## Si–N bond-breaking reaction of Si(NH2)3-NH2 (a cluster representing silicon nitride) with HF and H3PO4 in water, 3 further explicit waters, etchant at 1 mol/L, its parts already together, associative path
ωB97M-V/C-PCM//B3LYP-D4 results
remark: this method missed its lab check
G(TS4) − G(separated reactants) for Si-N cleavage at 25 °C: -92.7 kJ mol⁻¹
Gibbs free energy of the product complex relative to the separated reactants at 25 °C: -141.4 kJ mol⁻¹

## bare Ru(0001) surface, reaction Ru(chd)(CO)3 → Ru(chd)(CO)2* + CO* (Ru(chd)(CO)3 = tricarbonyl(1,3-cyclohexadiene)ruthenium) at a full inhibitor layer of ethanol (bound by EtOH → C2H5O* + ½ H2; 5.7 per nm²), 1.57 nm² cell, gas at 10 Pa
transition-state theory on r2SCAN+rVV10 results
remark: not checked against measurements; a spectator ligand has slipped on or left its metal; from a constrained structure, not a true saddle; the inhibitors move aside, over an unknown barrier; the top may be a constrained point on the way into the layer; with estimated vibrations
base-10 logarithm of the reverse rate coefficient in s⁻¹ at 250 °C: -9.8

## gaseous WF5(OiPr), name: pentafluoro(isopropoxo)tungsten
ωB97M-V//ωB97X-D3(BJ) results
remark: not checked against measurements; the ion is at best metastable
AIE: 10.57 eV

## zincblende Si0.5Ge0.5, V_Ge defect, an ordered alloy, in its lowest form at each charge
HSE06 results
remark: the same atoms are lower as another defect; the spin is unsure; not checked against measurements
defect relaxation volume for q = 0: -25.6 Å^3
lower bound over defect orientations of the formation energy change per unit tensile biaxial strain in the (001) plane, defect charge 0: 62 meV/%
(dE_f/dε_∥)_max over orientations, (001) biaxial strain, tension positive, q = 0: 403 meV/%
rate of change of the formation energy with uniaxial-stress tensile strain along [110], q = 0, lowest value over orientations: 30 meV/%
strain sensitivity of the defect formation energy under [110] uniaxial tensile stress, signed maximum over orientations (q = 0): 194 meV/%

## Ti-doped m-HfO2 (P21/c), 25 cat% Ti, stress-free, one quasi-random Hf24Ti8O64 cell
PBEsol results
mean strain-clamped static permittivity, electronic plus ionic: 22.5
lowest principal clamped static permittivity ε^S: 17.1
intermediate principal static dielectric constant at constant strain: 23.2
highest principal static relative permittivity at constant strain: 27.1

## otherwise unpassivated Si(001)-2×1 surface, loss peak (mostly the Si-H stretch of SiH bonded to three Si) in the infrared difference spectrum (after less before, reacting groups only, field normal to the surface, 20 cm-1 line width) of the step H* + H* → H2(g) (at the two atoms of one dimer (Si-H and Si-H)), 2.4 nm² cell
r2SCAN+rVV10 results
remark: not checked against measurements; this method's intensities are noisy on Si and Ge, and weak ones by twofold or more; the product may have lower forms
integrated IR intensity of a single line as high as the loss peak, per cell: 28 km/mol

## gas-phase dissociative electron attachment e⁻ + SnH3(OMe) → SnH3⁻ + OCH3
B2GP-PLYP-D3(BJ)//ωB97X-D3(BJ) results
remark: not checked against measurements
thermodynamic threshold energy at 0 K: 1.49 eV

## niobium-doped monoclinic Hf0.5Zr0.5O2, S.G. P21/c, cation-site fractions 12.5% Nb and 3.12% compensating vacancies, stress-free, one quasi-random Zr14Hf13Nb4O64 cell
HSE06 on r2SCAN+rVV10 geometries results
remark: not checked against measurements
HOMO energy relative to the polar Pca2_1 phase, anion-aligned: -0.11 eV
CBM position referenced to the CBM of the polar Pca21 phase, using anion alignment: 0.08 eV

## elementary step SiCl* → Cl* + Si* on C54-TiSi2(111) with Si termination
optB88-vdW//rev-vdW-DF2 results
remark: not checked against measurements; the surface itself rearranges
energy change of the surface reaction, each species adsorbed on its own: -0.01 eV

## amorphous InGaZnO4, In atom (bonded to 6 O; 3.72 Å from the defect) at an O vacancy holding one H (charge +1; as H on metal; the missing O was bonded to 1 In, 1 Ga and 1 Zn; nearest metals Ga at 2.0 Å, Zn at 2.0 Å, In at 2.5 Å, Zn at 3.2 Å and In at 3.4 Å)
r2SCAN results
remark: such values missed their lab check, which had only other elements; a learned potential made the glass
nuclear quadrupole interaction constant C_Q(¹¹⁵In): 154 MHz
EFG asymmetry parameter η: 0.89

## formation of TiF3* and C2H6* from Ti(C2H5)F3* and H* on Al-terminated γ-TiAl(110)
rev-vdW-DF2 results
remark: this method missed its lab check; a much lower path may exist
Ea relative to separately adsorbed reactants: 1.23 eV

## adsorbate-free (111) surface of CoSi2 with Si/Co/Si as its top three atomic layers, Al atom (bonded to 2 C and Cl, and to Co of the surface) of intact adsorbed AlMe2Cl, coverage 0.91 per nm²
PBEsol ΔSCF on r2SCAN+rVV10 geometries results
remark: not checked against measurements; at best metastable, as a reacted form is lower
Al 2p3/2 core-level shift (CLS) referenced to Al coordinated by 2 C and Cl in the free AlMe2Cl molecule, aligned to the vacuum level by adding the adsorbate-free surface's work function: -2.67 eV

## Si (Fd-3m) with Al on 1.85% of the Si sites (9.2×10²⁰ cm⁻³), periodic array of neutral dopants, at the undoped r2SCAN lattice, no spin-orbit coupling
LAK on r2SCAN geometries results
remark: not checked against measurements
EV − EF: 0.272 eV
depth of the Fermi level below the CBM: 1.297 eV

## amorphous multicomponent oxide with In, Ga and Zn cations in a mole ratio of 1:3:6, Zn atom (bonded to 4 O at 1.93 to 2.00 Å), defect-free, quenched sample 4
r2SCAN results
remark: such values missed their lab check; a learned potential made the glass
zinc-67 quadrupolar coupling C_Q: 8.6 MHz
EFG asymmetry parameter η: 0.55

## single Ru atom on free-standing 1L 1H-MoS2 with one S vacancy in the upper face at ε = +4% (biaxial tension), where it lands from above, in a periodic sheet of 80 atoms
HSE06+rVV10 on r2SCAN+rVV10 geometries results
highest occupied eigenvalue aligned to the electrostatic vacuum potential on the atom's side: -6.00 eV
LUMO level, with the atom-side vacuum level as zero: -4.79 eV

## a single Au adatom at an A step (with a square microfacet) of Au(111)
transition-state theory on PBEsol with r2SCAN+rVV10's prefactor results
remark: the same calculation in r2SCAN+rVV10 missed its lab check on barriers
hopping rate per path for step descent at 25 °C: 5.5e+06 s⁻¹
hopping rate per path for step descent at 100 °C: 6.5e+07 s⁻¹
hopping rate per path for step descent at 250 °C: 1.1e+09 s⁻¹
hopping rate per path for step descent at 400 °C: 5.3e+09 s⁻¹

## amorphous Si3N4 with 4.3×10¹⁴ cm⁻² NH2 and 4.3×10¹⁴ cm⁻² NH, reaction Mo(CO)6 → Mo(CO)5* + CO at a full inhibitor layer of pivalic acid (bound by tBuCOOH + NH2* → C5H9O2* + NH3; 3.4 per nm²), less one molecule per cell,, 1.16 nm² cell
HSE06-D3(BJ)//r2SCAN+rVV10 results
remark: not checked against measurements; its edge-sharing tetrahedra may be unusually reactive; one patch of a glass that a learned potential made; the slab has a lower form
ΔETS (vs. separated reactants): 1.17 eV
barrier height measured from the adsorbed state: 1.83 eV
TS energy on the inhibited surface relative to that on the uninhibited surface, each at its best site: 0.68 eV
final-state energy with products adsorbed, relative to reactants at infinite separation: 0.46 eV
overall reaction energy, separated reactants to separated products: 0.47 eV

## CH3CH2CH3(a) → CH3CH2CH2(a) + H(a) on the Cu(111) facet
RPBE//rev-vdW-DF2 results
Ea,app (from the gas-phase reactant): 2.03 eV

## isolated neutral Zr–Ta atom pair, lowest electronic state found, spin-unrestricted
scalar-relativistic ωB97M-V results
remark: unlike r2SCAN's
2M_S at R = 1.8 Å: 3
2M_S at R = 2 Å: 3

## Si4O5N2/Si(001), Si atom (bonded to 4 O at 1.59 to 1.78 Å; 1.7 Å from the defect's centre; 4.7 Å into the amorphous Si4O5N2 from the interface) at an N vacancy (charge +1; 3.7 Å into the amorphous Si4O5N2 from the interface) in a stack
HSE06 results
remark: one small model of the interface; atoms move off their sites
IAO atomic charge of silicon in the electronic ground state: 1.83 e

## monoclinic hafnium(IV) oxide (P21/c), C_O defect, on the O site with 4 Hf neighbours at a mean 2.20 Å, net spin 1 μB at charge +1 and 0 μB at charge 0, in a metastable form at charge +1
HISS results
remark: one charge is never the lowest (negative U); the host also self-traps holes; such values missed their lab check
emission linewidth at 0 K for hole capture by the 0 charge state: 0.55 eV

## SiH4 adsorbed on Ru/Si-terminated CsCl-type RuSi(110)
rev-vdW-DF2 results
remark: this method missed its lab check; some starts fell apart, so it may be short-lived
adsorbate binding energy (negative = attractive): -1.57 eV

## GaAs (F-43m), ordered alloy with Mg on 1 of 8 Ga sites, neutral Ga7MgAs8 cell of symmetry F-43m, in shear on (111) along [11-2], other stresses relaxed
r2SCAN results
volume strain εV under 21% applied shear strain: -1.1 %
volume strain εV under 24.5% applied shear strain: -1.6 %
volume strain εV under 28% applied shear strain: -2.1 %
volume strain εV under 31.5% applied shear strain: -2.9 %
volume strain εV under 33.2% applied shear strain: -3.4 %
volume strain εV under 35% applied shear strain: -4.0 %

## gaseous GaFI, name: fluoroiodogallium
r2SCAN-D4//ωB97X-D3(BJ) results
remark: not checked against measurements; probably a little low, as the bonds to iodine come out too short
EA_vert: 2.33 eV
anion vertical detachment energy: 3.27 eV

## gaseous SiMeF, name: fluoro(methyl)silicon
CCSD(T)//ωB97X-D3(BJ) results
remark: not checked against measurements
vertical IP: 9.18 eV
AIE: 8.86 eV
EA_vert: 0.24 eV
anion vertical detachment energy: 0.48 eV

## Al2O3(0001) (α phase, clean surface), Si atom (in SiH3; bonded to 3 H, and to O of the surface) of reacted SiH4 (split into SiH3 (on Al and O) and H (on Al)), coverage 0.73 per nm²
r2SCAN+rVV10 results
remark: other products may be lower
smallest bonded Si–H distance: 1.47 Å
maximum Si–H bond length: 1.61 Å
Si–O bond length to the surface: 1.70 Å
height z (z = 0 at the top heavy atom of the adsorbate-free surface): 1.8 Å

## ZnO (P63mc) with Ti on 6.25% of the Zn sites (2.6×10²¹ cm⁻³), periodic array of neutral dopants, at the undoped r2SCAN lattice, no spin-orbit coupling
HSE06 on r2SCAN geometries results
remark: not checked against measurements
Ti contribution to the conduction band minimum: 1.7 %
difference in conduction band edge energy between spin channels (minority minus majority): 0.105 eV

## perovskite (BaTiO3)_8 cell with 1 O missing and Ca occupying 1 of the Ti positions, lowest arrangement found, stress-free, space group P1, pseudocubic axes a ≤ b ≤ c, single domain at 0 K and fixed strain
PBEsol results
remark: the same calculation in r2SCAN+rVV10 missed its lab check; a lower form of the perovskite cell exists; a very soft mode makes the permittivity uncertain along one axis; functionals give different space groups; the cell is polar, so this may be a frozen ferroelectric's response
lowest eigenvalue of ε(0): 22.8
intermediate principal static dielectric constant: 26.3
largest principal static dielectric constant: 292

## bare buckled-dimer Ge(100), p(2×2) cell, following hydrogen adsorption to 3.1 × 10¹⁴ cm⁻², reaction H(g) → H(surface), 1.28 nm² cell
HSE06//r2SCAN+rVV10 results
remark: r2SCAN+rVV10 missed its lab check on metals
mean differential reaction energy over the range from zero to this coverage: -2.87 eV

## amorphous multicomponent oxide with In, Ga and Zn cations in a mole ratio of 5:1:6, O atom (neighbours Zn at 2.03 Å (which has 4 O), In at 2.12 Å (6 O), Zn at 2.16 Å (5 O), In at 2.20 Å (5 O); H at 2.27 Å; 2.27 Å from the defect) at interstitial H (charge 0; as H on metal; nearest metals Zn at 1.8 Å, Zn at 1.9 Å, In at 2.1 Å, Zn at 2.1 Å and In at 3.2 Å)
HSE06 on r2SCAN geometries results
remark: a learned potential made the glass; the structure isn't a minimum in HSE06; this form is never the stable one in HSE06
Fermi contact coupling A_iso of ¹⁷O: -30.2 MHz
smallest-magnitude principal value of the ¹⁷O hyperfine tensor: -7.9 MHz
principal value of A(¹⁷O) with the second-largest magnitude: -8.2 MHz
largest-magnitude principal value of the ¹⁷O hyperfine tensor: -74.6 MHz

## monoclinic P21/c HfO2 with 6.25% cation-site Sc doping and 1.56% of O sites vacant for charge compensation, clamped to the polar phase's (111) plane at +2% biaxial strain, in its own lowest orientation, one quasi-random Hf30Sc2O63 cell
r2SCAN results
remark: not checked against measurements
mean strain-clamped static permittivity, electronic plus ionic: 18.4
strain-clamped static relative permittivity normal to the film, long axis at about 55° and twofold axis at about 55° to the normal, which lies in the obtuse angle: 19.1
mean electronic dielectric constant: 4.64
lowest principal clamped static permittivity ε^S: 15.4
intermediate principal static dielectric constant at constant strain: 19.4
highest principal static relative permittivity at constant strain: 20.4

## reaction Mo(CH2CHCH2)Cp(CO)2* → MoCp(CO)2* + CH2CHCH2* on Mo(110) precovered with 1.7 (Cp) per nm², 1.75 nm² cell
RPBE//rev-vdW-DF2 results
remark: no saddle, as the path falls straight to the products
maximum energy along the proposed reaction path, relative to the gas-phase reactant: -1.65 eV